Calculated properties

1. CdCoIrSi(110) (P4mm, tetragonal), 4.0-Å-thick slab: DFT (r2SCAN) (remark: doubtful: it includes the strain energy of another functional's geometry) surface energy γ 1.6 J m-2
2. Ga2Al2AsSb3 (Pm): DFT (PBEsol) bulk modulus K 57 GPa
3. Pb2K (Fd-3m, cubic): DFT (PBE) E_form -0.2 eV/atom
4. AlNiCo2(100) (I4/mmm, tetragonal), 7.0-Å-thick slab: DFT (PBEsol) ⟨dNN⟩ 2.405 angstrom, extent of the slab's atomic coordinates along the surface normal 5.429 angstrom, minimum nearest-neighbour distance 2.370 angstrom